kesterite-type copper zinc silicon sulfide; r2SCAN; energy of formation -0.7 eV per atom
Cs4Bi2O5 in P21/m; HSE06; computed band gap 3.3 eV
intermetallic CoRh4Pd2 in R-3m; PBEsol; energy of formation 0.1 eV per atom
Ta6NiRh in Pm-3, (221) surface, no spin; r2SCAN; surface energy 2.9 J/m²
Ti7V2Sn2C8 in P-3m1; r2SCAN; shear modulus 144 GPa; Young's modulus 345 GPa
Ba2 Ca2 Mg1 N6 Si2 in C2/c; r2SCAN; energy above competing phases 30 meV/atom
Sc6WN8 (scandium tungsten nitride) in Fm-3m; the RPA on the rivals' mixture (on r²SCAN's orbitals); energy above the rivals' mixture by the RPA 60 meV per atom
PdAuRe2N4 (palladium gold rhenium nitride) in Pm; r2SCAN; energy of formation 0.1 eV per atom
Cd2 Hg1 Se2 Te1 in Cc; r²SCAN+rVV10; density 6.46 g/cm³; energy above competing phases 34 meV/atom; cohesive energy 2.39 eV/atom
6H-perovskite Ba3TiIr2O9; r2SCAN; shear modulus 66 GPa; Young's modulus 173 GPa
Nb1 Rb3 S3 Te1 in F-43m; r²SCAN+rVV10; energy of formation -1.3 eV per atom
intermetallic Zr2Ru3In2 in I4/mmm; r2SCAN; bulk modulus 149 GPa
hafnium tetrafluoride in R3m; r²SCAN+rVV10; shear modulus 44 GPa; Young's modulus 116 GPa
Ag1 B1 Hg2 S4 in I-42m; r2SCAN; density 6.45 g/cm³; cohesive energy 2.98 eV/atom
Sr3Pb4Cu2S8 in P-1; r2SCAN; energy of formation -1.2 eV per atom
MnCo2NiAl4 in R-3m; r2SCAN; net moment 0.7 μB per atom
Sc3InO6 (scandium indium oxide) in R3; r2SCAN; density 4.80 g/cm³; energy above competing phases 44 meV/atom; cohesive energy 6.46 eV/atom
intermetallic Mg3Cu2Al (110) in Fd-3m; r2SCAN; surface energy 1.2 J/m²
CrTa2Re2O15 in P-1; r²SCAN+rVV10; shear modulus 35 GPa; Young's modulus 85 GPa
ZnSc3InGa4TiO15 in C2/m; r2SCAN; bulk modulus 156 GPa
intermetallic MnCo2 (105) in I4/mmm; r2SCAN; surface energy 2.5 J/m²
LuScCl6 (lutetium scandium chloride) in R-3; HSE06; computed least direct gap 5.19 eV
magnesium oxide in P63/mmc; HSE06; computed band gap 5.6 eV [lab value: MgO (cubic, Fm-3m): band gap 7.5 eV]
Nb3RuPtB4 in Pmmn; PBEsol; energy of formation -0.7 eV per atom